DFT results

When InCeBa3S6 (#167) is calculated with r²SCAN+rVV10, the abs(CQ) for In is 36.4 MHz, the maximum indium nuclear quadrupole resonance (NQR) frequency is 6.06 MHz, the Vzz at the S nucleus is 5.25 ×10²¹ V/m², the asymmetry parameter of the electric field gradient at S is 0.16, the abs(CQ) for S is 8.81 MHz and the maximum sulfur nuclear quadrupole resonance (NQR) frequency is 4.42 MHz.

We ran r²SCAN+U on AmFeTeO6 (#163) and found that its abs(CQ) for O is 6.02 MHz and its maximum oxygen nuclear quadrupole resonance (NQR) frequency is 1.72 MHz.

We ran r²SCAN on RuCrNb2 (#123) and found that its abs(CQ) for Cr is 7.34 MHz, its maximum chromium nuclear quadrupole resonance (NQR) frequency is 3.67 MHz, its Vzz at the Ru nucleus is -1.80 ×10²¹ V/m², its asymmetry parameter of the electric field gradient at Ru is 0.00, its abs(CQ) for Ru is 20.0 MHz and its maximum ruthenium nuclear quadrupole resonance (NQR) frequency is 6.01 MHz.

When CuCaN (#131) is calculated with r²SCAN, the abs(CQ) for Cu is 56.5 MHz, the maximum copper nuclear quadrupole resonance (NQR) frequency is 28.4 MHz, the Vzz at the N nucleus is 3.45 ×10²¹ V/m², the asymmetry parameter of the electric field gradient at N is 0.33, the abs(CQ) for N is 1.70 MHz and the maximum nitrogen nuclear quadrupole resonance (NQR) frequency is 1.42 MHz.

When CsAcMgS3 (P21/m) is calculated with r²SCAN+rVV10, the abs(CQ) for Mg is 6.37 MHz, the maximum magnesium nuclear quadrupole resonance (NQR) frequency is 1.69 MHz, the Vzz at the Ac nucleus is 23.8 ×10²¹ V/m² and the asymmetry parameter of the electric field gradient at Ac is 0.20.

We ran r²SCAN on SnGaSc (#63) and found that its abs(CQ) for Ga is 2.07 MHz, its maximum gallium nuclear quadrupole resonance (NQR) frequency is 1.04 MHz, its Vzz at the Sn nucleus is 20.0 ×10²¹ V/m² and its asymmetry parameter of the electric field gradient at Sn is 0.59.

We ran r²SCAN on Sn3Au4La2Ge (#115) and found that its abs(CQ) for Ge is 37.9 MHz and its maximum germanium nuclear quadrupole resonance (NQR) frequency is 6.31 MHz.

We ran r²SCAN+rVV10 on ordered In0.5Al0.5Te (#140) and found that its abs(CQ) for Al is 0.598 MHz, its maximum aluminum nuclear quadrupole resonance (NQR) frequency is 0.179 MHz, its Vzz at the Te nucleus is -14.6 ×10²¹ V/m² and its asymmetry parameter of the electric field gradient at Te is 0.83.

When Ga2CaO4 (#57) is calculated with r²SCAN, the abs(CQ) for Ga is 47.5 MHz and the maximum gallium nuclear quadrupole resonance (NQR) frequency is 24.2 MHz.

We ran r²SCAN on InCu2Sc2 (#127) and found that its abs(CQ) for Cu is 19.9 MHz, its maximum copper nuclear quadrupole resonance (NQR) frequency is 10.6 MHz, its Vzz at the In nucleus is 11.4 ×10²¹ V/m², its asymmetry parameter of the electric field gradient at In is 0.00, its abs(CQ) for In is 212 MHz and its maximum indium nuclear quadrupole resonance (NQR) frequency is 35.3 MHz.

When MnLiKBr6 (#149) is calculated with r²SCAN+U+rVV10, the abs(CQ) for Li is 0.014 MHz, the maximum lithium nuclear quadrupole resonance (NQR) frequency is 0.007 MHz, the Vzz at the Mn nucleus is 0.017 ×10²¹ V/m², the asymmetry parameter of the electric field gradient at Mn is 0.00, the abs(CQ) for Mn is 0.138 MHz and the maximum manganese nuclear quadrupole resonance (NQR) frequency is 0.041 MHz.

When WNiLaNaO6 (#11) is calculated with r²SCAN+U, the abs(CQ) for La is 59.5 MHz, the maximum lanthanum nuclear quadrupole resonance (NQR) frequency is 12.1 MHz, the Vzz at the Ni nucleus is -0.40 ×10²¹ V/m², the asymmetry parameter of the electric field gradient at Ni is 0.07, the abs(CQ) for Ni is 1.57 MHz and the maximum nickel nuclear quadrupole resonance (NQR) frequency is 0.784 MHz.

When MnBiRbCl6 (#163) is calculated with r²SCAN+U+rVV10, the abs(CQ) for Bi is 20.3 MHz, the maximum bismuth nuclear quadrupole resonance (NQR) frequency is 3.39 MHz, the Vzz at the Mn nucleus is -0.23 ×10²¹ V/m², the asymmetry parameter of the electric field gradient at Mn is 0.00, the abs(CQ) for Mn is 1.87 MHz and the maximum manganese nuclear quadrupole resonance (NQR) frequency is 0.562 MHz.

We ran r²SCAN on AlZnCu2S4 (#121) and found that its abs(CQ) for Zn is 2.02 MHz, its maximum zinc nuclear quadrupole resonance (NQR) frequency is 0.606 MHz, its Vzz at the Al nucleus is -0.18 ×10²¹ V/m², its asymmetry parameter of the electric field gradient at Al is 0.00, its abs(CQ) for Al is 0.650 MHz and its maximum aluminum nuclear quadrupole resonance (NQR) frequency is 0.195 MHz.

When InPd14Nb (#123) is calculated with r²SCAN, the abs(CQ) for In is 16.8 MHz and the maximum indium nuclear quadrupole resonance (NQR) frequency is 2.80 MHz.

When TiRb2Cl2F4 (#12) is calculated with r²SCAN, the abs(CQ) for Ti is 60.7 MHz, the maximum titanium nuclear quadrupole resonance (NQR) frequency is 13.0 MHz, the Vzz at the Cl nucleus is 9.23 ×10²¹ V/m², the asymmetry parameter of the electric field gradient at Cl is 0.05, the abs(CQ) for Cl is 18.2 MHz and the maximum chlorine nuclear quadrupole resonance (NQR) frequency is 9.12 MHz.

When CsBaSbSe4 (P21/m) is calculated with r²SCAN+rVV10, the abs(CQ) for Ba is 31.2 MHz, the maximum barium nuclear quadrupole resonance (NQR) frequency is 16.1 MHz, the Vzz at the Sb nucleus is 2.77 ×10²¹ V/m², the asymmetry parameter of the electric field gradient at Sb is 0.42, the abs(CQ) for Sb is 36.4 MHz and the maximum antimony nuclear quadrupole resonance (NQR) frequency is 10.6 MHz.

When GaZnCsF6 (#74) is calculated with r²SCAN, the abs(CQ) for Zn is 11.6 MHz, the maximum zinc nuclear quadrupole resonance (NQR) frequency is 3.44 MHz, the Vzz at the Ga nucleus is 4.75 ×10²¹ V/m², the asymmetry parameter of the electric field gradient at Ga is 0.08, the abs(CQ) for Ga is 19.6 MHz and the maximum gallium nuclear quadrupole resonance (NQR) frequency is 9.83 MHz.

We ran r²SCAN on Zr3MnGa3Ge2 (P-62m) and found that its abs(CQ) for Mn is 13.5 MHz, its maximum manganese nuclear quadrupole resonance (NQR) frequency is 4.01 MHz, its Vzz at the Ga nucleus is -9.41 ×10²¹ V/m², its asymmetry parameter of the electric field gradient at Ga is 0.03, its abs(CQ) for Ga is 38.9 MHz and its maximum gallium nuclear quadrupole resonance (NQR) frequency is 19.5 MHz.

When MnVP (#62) is calculated with r²SCAN, the abs(CQ) for Mn is 14.5 MHz, the maximum manganese nuclear quadrupole resonance (NQR) frequency is 3.94 MHz, the Vzz at the P nucleus is 1.74 ×10²¹ V/m² and the asymmetry parameter of the electric field gradient at P is 0.08.

When Al2Ru2Sc (#127) is calculated with r²SCAN, the abs(CQ) for Ru is 122 MHz, the maximum ruthenium nuclear quadrupole resonance (NQR) frequency is 36.7 MHz, the Vzz at the Al nucleus is -1.16 ×10²¹ V/m², the asymmetry parameter of the electric field gradient at Al is 0.58, the abs(CQ) for Al is 4.11 MHz and the maximum aluminum nuclear quadrupole resonance (NQR) frequency is 1.16 MHz.

We ran r²SCAN on SnCu2Sc2 (#65) and found that its abs(CQ) for Cu is 33.6 MHz, its maximum copper nuclear quadrupole resonance (NQR) frequency is 18.6 MHz, its Vzz at the Sn nucleus is 16.4 ×10²¹ V/m² and its asymmetry parameter of the electric field gradient at Sn is 0.10.

When MnZrAs (#139) is calculated with r²SCAN, the abs(CQ) for Mn is 26.2 MHz, the maximum manganese nuclear quadrupole resonance (NQR) frequency is 7.61 MHz, the Vzz at the As nucleus is 1.32 ×10²¹ V/m², the asymmetry parameter of the electric field gradient at As is 0.00, the abs(CQ) for As is 9.92 MHz and the maximum arsenic nuclear quadrupole resonance (NQR) frequency is 4.96 MHz.

When Cs2N3Br (#127) is calculated with r²SCAN+rVV10, the abs(CQ) for Br is 4.44 MHz and the maximum bromine nuclear quadrupole resonance (NQR) frequency is 2.23 MHz.